Computed values

Task: estimate the r2SCAN meta-GGA result for MgAgP [No. 216].
Answer: distance to the next valence band 0.00 eV

Q: What does r2SCAN+rVV10 give for Tl₃Dy₂SbTe₆ [No. 12]?
A: The distance to the next valence band is 0.94 eV.

Q: What does r2SCAN meta-GGA give for Cd2P2O7·2H2O [P-1]?
A: The distance to the next valence band is 0.01 eV.

Task: estimate the r2SCAN+rVV10 result for ordered TlI₀.₅Cl₀.₅ [No. 160].
Answer: distance to the next valence band 0.86 eV

Task: estimate the r2SCAN+rVV10 result for KDyS₂ [No. 166].
Answer: distance to the next valence band 0.00 eV

Task: estimate the r2SCAN meta-GGA result for SbO(PO₄) [No. 19].
Answer: distance to the next valence band 0.00 eV

Q: What does r2SCAN meta-GGA give for Cd₄SiS₆ [No. 9]?
A: The distance to the next valence band is 0.00 eV.

Q: What does r2SCAN+rVV10 give for C₂₂H₁₄O₃ [No. 2]?
A: The distance to the next valence band is 0.00 eV.